Tl2HgBr4 (C2/m), (110) surface, 8.4 Å film / TASK / IP 6.73 eV
Hf10Sb4SnV (No. 5), Ta substitutional on Hf (6-fold site), 1 in every 20 substituted / r2SCAN+SOC (remark: doubtful: it includes the strain energy of another functional's geometry) / substitution energy 0.46 eV
AlTaTi, thin (10-10)-oriented layer, ~8 Å thick, outermost Al replaced by In / WC / mean density of states in a window of roughly ±0.2 eV centred on EF 0.894 states/eV per atom
AlSbTe3 (No. 11) / SCAN (remark: doubtful: it includes the strain energy of another functional's geometry) / enthalpy of formation -0.19 eV atom⁻¹